{"compound": "TiIrSi", "space_group": "F-43m", "method": "DFT (r2SCAN)", "density ρ [g cm⁻³]": 8.93, "cohesive energy E_c [eV per atom]": 6.34, "electronic density of states at the Fermi level N(E_F) [per eV per atom]": 0.82}
{"compound": "tetragonal Ni8Ru intermetallic", "space_group": "I4/mmm", "method": "DFT (r2SCAN)", "density ρ [g cm⁻³]": 9.58, "energy relative to the most stable decomposition products [meV atom⁻¹]": 35, "cohesive energy E_c [eV per atom]": 4.80, "electronic density of states at the Fermi level N(E_F) [per eV per atom]": 0.78}